Cs2PdCl2F4 in I4/mmm; HSE; calculated min. direct gap: 2.95 eV; calculated Eg^SOC: 2.85 eV
Ag3 Cl8 Na3 Zn1 in #166; HSE; calculated min. direct gap: 4.24 eV; calculated Eg^SOC: 4.19 eV
Ag1 Li1 Pu2 Se4 in #10; HSE; calculated min. direct gap: 1.95 eV
Cl8 Co2 Cr1 Tl1 in #148; HSE; calculated min. direct gap: 2.97 eV; calculated Eg^SOC: 2.90 eV
In2 La1 Se4 Y1 in #10; HSE; calculated min. direct gap: 1.37 eV; calculated Eg^SOC: 1.10 eV
Na3LiZnRuO6 in C2; r²SCAN; calculated min. direct gap: 0.18 eV
Cl6 K1 Pb1 Y1 in #163; HSE; calculated min. direct gap: 5.69 eV; calculated Eg^SOC: 4.80 eV; calculated smallest same-k valence-to-conduction gap with SOC: 4.82 eV
F6 Pd1 Zn1 in #148; GW (G₀W₀@r2SCAN); calculated min. direct gap: 4.57 eV; VBM quasiparticle weight Z: 0.72; quasiparticle weight at the conduction band minimum: 0.73; calculated Eg^SOC: 4.57 eV; calculated smallest same-k valence-to-conduction gap with SOC: 4.57 eV